{"formula": "α-sodium hexafluoroarsenate", "xc": "HSE06", "theoretical bandgap energy [eV]": 8.29}
{"formula": "Rb₂Te₅", "sg": "C2/m", "xc": "HSE06", "theoretical bandgap energy [eV]": 0.83}
{"formula": "Ca₂AgSbS₄", "sg": "Fmm2", "xc": "HSE06", "theoretical bandgap energy [eV]": 1.49}
{"formula": "CuMn₃Cr₂(PO₄)₆", "sg": "P1", "xc": "HSE06", "theoretical bandgap energy [eV]": 0.88}
{"formula": "δ-calcium tellurite", "xc": "HSE06", "theoretical bandgap energy [eV]": 4.80}
{"formula": "K5(PO4)F2", "sg": "Amm2", "xc": "r²SCAN", "theoretical bandgap energy [eV]": 4.30}
{"formula": "Sr₂Ag₂TeSF₂", "sg": "P4mm", "xc": "r²SCAN", "theoretical bandgap energy [eV]": 1.45}
{"formula": "CsHgAlF₆", "sg": "Imma", "xc": "HSE06", "theoretical bandgap energy [eV]": 4.58}
{"formula": "BaPb₃Cl₈", "sg": "I4/mmm", "xc": "r²SCAN+rVV10", "theoretical bandgap energy [eV]": 3.67}
{"formula": "YMoB4", "sg": "Pbam", "experiment": "band gap 0.28 eV (resistivity vs temperature)", "xc": "HSE06", "theoretical bandgap energy [eV]": 0.52}
{"formula": "Li₄NpO₅", "sg": "I4/m", "xc": "r²SCAN+U", "theoretical bandgap energy [eV]": 2.84}
{"formula": "PtAuIn", "sg": "Pmc21", "xc": "HSE06", "theoretical bandgap energy [eV]": 0.00}
{"formula": "Rb2Na2P2Se6", "sg": "C2/m", "xc": "HSE06", "theoretical bandgap energy [eV]": 2.98}
{"formula": "Ce2SnO2", "sg": "I4/mmm", "xc": "HSE06", "theoretical bandgap energy [eV]": 0.00}
{"formula": "gadolinium iodide (GdI₃)", "sg": "R3̄", "xc": "HSE06", "theoretical bandgap energy [eV]": 3.66}
{"formula": "Sr₂ZnRhO₅", "sg": "Cmc2₁", "xc": "HSE06", "theoretical bandgap energy [eV]": 1.46}